Simulation summary

conversion of [Co(H2O)6]²⁺ to [Co(C6H18N4)(H2O)2]²⁺ in water with uptake of one C6H18N4 and loss of 4 H2O, ligand, in any protonation state: triethylenetetramine / ωB97M-V/SMD//B3LYP-D4 with no outer waters (remark: this method missed its lab check; the method's mean absolute error on like measurements is 9.3 log units) / log10 of the stability constant at 25 °C: 24.6 / standard reaction Gibbs energy at 25 °C: -140.6 kJ mol⁻¹
[Pt(CH3N5)(OH)(H2O)2]⁺(aq) + CH2N5⁻(aq) ⇌ [Pt(CH2N5)2(H2O)2](aq) + H2O, ligand, in any protonation state: 5-aminotetrazolate / PBE0-D3(BJ)/SMD//B3LYP-D4 with 12 explicit outer waters (remark: the same calculation in ωB97M-V/SMD missed its lab check; the method's mean absolute error on like measurements is 3.3 log units) / log10 of the stability constant at 25 °C: 12.3
aqueous-phase ligand exchange [Ag(NO3)(H2O)3] + NO3⁻ ⇌ [Ag(NO3)2(H2O)2]⁻ + H2O, ligand, in any protonation state: nitrate / DLPNO-CCSD(T)/CBS//B3LYP-D4 plus ωB97M-V/SMD solvation with no outer waters (remark: the same calculation in ωB97M-V/SMD missed its lab check; the method's mean absolute error on like measurements is 9.5 log units) / log10 of the stability constant at 25 °C: -0.7
aqueous equilibrium [Pt(SO4)(H2O)3] + SO4²⁻ ⇌ [Pt(SO4)2(H2O)2]²⁻ + H2O, ligand, in any protonation state: sulfate / ωB97M-V/SMD//B3LYP-D4 with 12 explicit outer waters (remark: this method missed its lab check; the method's mean absolute error on like measurements is 2.5 log units) / log10 of the stability constant at 25 °C: 1.7 / standard reaction Gibbs energy at 25 °C: -10.0 kJ mol⁻¹
[Co(H3SiO4)(H2O)5]²⁺ + H3SiO4⁻ = [Co(H3SiO4)2(H2O)4]⁺ + H2O (aqueous), ligand, in any protonation state: silicate / r²SCAN-D4/SMD//B3LYP-D4 with 12 explicit outer waters (remark: the same calculation in ωB97M-V/SMD missed its lab check; the method's mean absolute error on like measurements is 2.9 log units) / log10 of the stability constant at 25 °C: 4.8
aqueous F⁻ association ([HfF4(H2O)4] + F⁻ = [HfF5(H2O)2]⁻ + 2 H2O) / ωB97M-V/SMD//B3LYP-D4 with 12 explicit outer waters (remark: this method missed its lab check; the method's mean absolute error on like measurements is 2.5 log units) / log10 of the stability constant at 25 °C: 5.3 / standard reaction Gibbs energy at 25 °C: -30.1 kJ mol⁻¹
complexation reaction [Bi(C2O4)(H2O)6]⁺ + C2O4²⁻ → [Bi(C2O4)2(H2O)3]⁻ + 3 H2O in water, ligand, in any protonation state: oxalate / PBE0-D3(BJ)/SMD//B3LYP-D4 with no outer waters (remark: the same calculation in ωB97M-V/SMD missed its lab check; the method's mean absolute error on like measurements is 10.0 log units) / log10 of the stability constant at 25 °C: 15.7
the aqueous equilibrium [Cu(H2O)6]²⁺ + C7H6N2 ⇌ [Cu(C7H6N2)(H2O)5]²⁺ + H2O, ligand, in any protonation state: benzimidazole / PBE0-D3(BJ)/SMD//B3LYP-D4 with no outer waters (remark: the same calculation in ωB97M-V/SMD missed its lab check; the method's mean absolute error on like measurements is 10.0 log units) / log10 of the stability constant at 25 °C: 5.5
the aqueous equilibrium [Ce(H2O)8]³⁺ + C2F3O2⁻ ⇌ [Ce(C2F3O2)(H2O)8]²⁺, ligand, in any protonation state: trifluoroacetate / LC-ωPBE-D3(BJ)/SMD//B3LYP-D4 with no outer waters (remark: the same calculation in ωB97M-V/SMD missed its lab check; the method's mean absolute error on like measurements is 10.4 log units) / log10 of the stability constant at 25 °C: 0.5
NH2OH binding to [Sn(H2O)5]²⁺ in water (giving [Sn(NH2OH)(H2O)4]²⁺ + H2O), ligand, in any protonation state: hydroxylamine / ωB97M-V/SMD//B3LYP-D4 with 12 explicit outer waters plus a DLPNO-CCSD(T) correction found without them (remark: the same calculation in ωB97M-V/SMD missed its lab check; the method's mean absolute error on like measurements is 2.3 log units) / log10 of the stability constant at 25 °C: 1.0
the aqueous equilibrium [Fe(C2H3N3)(H2O)5]²⁺ + C2H3N3 ⇌ [Fe(C2H3N3)2(H2O)4]²⁺ + H2O, ligand, in any protonation state: 1,2,4-triazole / r²SCAN-D4/SMD//B3LYP-D4 with 12 explicit outer waters (remark: the same calculation in ωB97M-V/SMD missed its lab check; the method's mean absolute error on like measurements is 2.9 log units) / log10 of the stability constant at 25 °C: -0.2
complexation reaction [Ce(C3H2O4)(H2O)8]⁺ + C3H2O4²⁻ → [Ce(C3H2O4)2(H2O)4]⁻ + 4 H2O in water, ligand, in any protonation state: malonate / r²SCAN-D4/SMD//B3LYP-D4 with no outer waters (remark: the same calculation in ωB97M-V/SMD missed its lab check; the method's mean absolute error on like measurements is 10.1 log units; Ce's f orbital was held fixed, which can move it by several kJ/mol) / log10 of the stability constant at 25 °C: 12.0
the aqueous equilibrium [Ag(H2O)4]⁺ + C10H12N2O8⁴⁻ ⇌ [Ag(C10H12N2O8)(H2O)]³⁻ + 3 H2O, ligand, in any protonation state: ethylenediaminetetraacetate / PBE0-D3(BJ)/SMD//B3LYP-D4 with 12 explicit outer waters (remark: the same calculation in ωB97M-V/SMD missed its lab check; the method's mean absolute error on like measurements is 3.3 log units) / log10 of the stability constant at 25 °C: 17.0
complexation equilibrium [Co(H2O)6]²⁺ + C6H8N3O2⁻ ⇌ [Co(C6H8N3O2)(H2O)3]⁺ + 3 H2O in water, ligand, in any protonation state: L-histidinate / r²SCAN-D4/SMD//B3LYP-D4 with 12 explicit outer waters (remark: the same calculation in ωB97M-V/SMD missed its lab check; the method's mean absolute error on like measurements is 2.9 log units) / log10 of the stability constant at 25 °C: 12.4
the aqueous equilibrium [Ti(H2O)6]³⁺ + C4H4O6²⁻ ⇌ [Ti(C4H4O6)(H2O)4]⁺ + 2 H2O, ligand, in any protonation state: L-tartrate / PBE0-D3(BJ)/SMD//B3LYP-D4 with 12 explicit outer waters (remark: the same calculation in ωB97M-V/SMD missed its lab check; the method's mean absolute error on like measurements is 3.3 log units) / log10 of the stability constant at 25 °C: 10.1
displacement of 2 H2O from aqueous [Ru(C2O4)(H2O)4] by C2O4²⁻ to form [Ru(C2O4)2(H2O)2]²⁻, ligand, in any protonation state: oxalate / ωB97M-V/SMD//B3LYP-D4 with no outer waters (remark: this method missed its lab check; the method's mean absolute error on like measurements is 9.3 log units) / log10 of the stability constant at 25 °C: 11.2 / standard reaction Gibbs energy at 25 °C: -63.7 kJ mol⁻¹
C3H4N2 binding to [Co(C3H4N2)2(H2O)4]²⁺ in water (giving [Co(C3H4N2)3(H2O)3]²⁺ + H2O), ligand, in any protonation state: imidazole / PBE0-D3(BJ)/SMD//B3LYP-D4 with 12 explicit outer waters (remark: the same calculation in ωB97M-V/SMD missed its lab check; the method's mean absolute error on like measurements is 3.3 log units) / log10 of the stability constant at 25 °C: 3.5
aqueous equilibrium [Pb(SO4)(H2O)3] + SO4²⁻ + H2O ⇌ [Pb(SO4)2(H2O)4]²⁻, ligand, in any protonation state: sulfate / ωB97M-V/SMD//B3LYP-D4 with 12 explicit outer waters (remark: this method missed its lab check; the method's mean absolute error on like measurements is 2.5 log units) / log10 of the stability constant at 25 °C: 2.8 / standard reaction Gibbs energy at 25 °C: -16.1 kJ mol⁻¹
conversion of [Cu(C3H4N2)2(H2O)4]²⁺ to [Cu(C3H4N2)3(H2O)2]²⁺ in water with uptake of one C3H4N2 and loss of 2 H2O, ligand, in any protonation state: imidazole / ωB97M-V/SMD//B3LYP-D4 with no outer waters (remark: this method missed its lab check; the method's mean absolute error on like measurements is 9.3 log units) / log10 of the stability constant at 25 °C: 5.5 / standard reaction Gibbs energy at 25 °C: -31.2 kJ mol⁻¹
aqueous equilibrium [Ni(C2H4NO2)2(H2O)2] + C2H4NO2⁻ ⇌ [Ni(C2H4NO2)3]⁻ + 2 H2O, ligand, in any protonation state: glycinate / r²SCAN-D4/SMD//B3LYP-D4 with no outer waters (remark: the same calculation in ωB97M-V/SMD missed its lab check; the method's mean absolute error on like measurements is 10.1 log units) / log10 of the stability constant at 25 °C: 9.6
the aqueous equilibrium [Mo(H2O)6]³⁺ + H3SiO4⁻ ⇌ [Mo(H3SiO4)(H2O)5]²⁺ + H2O, ligand, in any protonation state: silicate / PBE0-D3(BJ)/SMD//B3LYP-D4 with 12 explicit outer waters (remark: the same calculation in ωB97M-V/SMD missed its lab check; the method's mean absolute error on like measurements is 3.3 log units) / log10 of the stability constant at 25 °C: 6.0